{"formula": "amorphous Si3N4 with 4.3 F and 4.3 NH per nm²", "case": "surface N atom (bonded to H and 2 Si; donating an H bond to O; 2.5 Å below the adsorbate-free surface's top heavy atom) beside reacted H2O (split into OH (on Si) and H (on N)), coverage 0.86 per nm²", "xc": "r2SCAN ΔSCF on r2SCAN+rVV10 geometries", "remark": "its lab check passed, but had no case like this; one small patch, and a learned potential made the glass; the surface is metastable, as it has a lower form; other products may be lower", "E_B(N 1s) (adsorbate-free surface E_vac = 0, calibrated to one experimental line) [eV]": 402.91, "binding energy offset of the nitrogen 1s photoemission peak from the substrate's own peak [eV]": 0.09, "initial-state contribution to the N 1s core-level shift relative to the substrate peak [eV]": -0.31, "final-state contribution to the N 1s core-level shift relative to the substrate peak [eV]": 0.40}
{"formula": "dehydrated a-SiO₂ surface carrying free OH groups (1.4 per nm²) alongside strained, exposed Si atoms", "case": "N atom (bonded to 2 C and Hf, and to Si of the surface) of intact adsorbed Hf(NEtMe)4, coverage 0.69 per nm²", "xc": "PBEsol ΔSCF on r2SCAN+rVV10 geometries", "remark": "its lab check passed, but had no case like this; one small patch, and a learned potential made the glass; the surface is metastable, as it has a lower form; at best metastable, as a reacted form is lower", "E_B(N 1s) (adsorbate-free surface E_vac = 0, calibrated to one experimental line) [eV]": 404.91}
{"formula": "AlN(0001), with NH2 on three in four of the top Al atoms and NH3 on the rest", "case": "surface N atom (bonded to 2 H and Al, and to Mo of the adsorbate; accepting an H bond from N, donating 2 H bonds to N; 0.2 Å above the adsorbate-free surface's top heavy atom) beside intact adsorbed MoO2Cl2, coverage 1.00 per nm²", "xc": "r2SCAN ΔSCF on r2SCAN+rVV10 geometries", "remark": "its lab check passed, but had no case like this; the slab has an unscreened polarization field; the slab's own field lowers the top's lines by roughly 0.55 eV against the substrate's", "E_B(N 1s) (adsorbate-free surface E_vac = 0, calibrated to one experimental line) [eV]": 401.82, "binding energy offset of the nitrogen 1s photoemission peak from the substrate's own peak [eV]": 1.12, "initial-state contribution to the N 1s core-level shift relative to the substrate peak [eV]": 0.82}